PBEsol ΔSCF on r²SCAN+rVV10 geometries gives a surface Hf atom (bonded to 6 O, and to N of the adsorbate; 1.8 Å below the adsorbate-free surface's top heavy atom) beside intact adsorbed BuNH2 on monoclinic HfO2(-111) hydroxylated to 2.3 bridged and 2.3 terminal OH groups/nm² (coverage 0.76 per nm²) (remark: its lab check passed, but had no case like this; less sure for a transition metal in a compound) a hafnium 4f7/2 core-electron binding energy shift (ΔCEBE) from the same level in the substrate of 0.06 eV.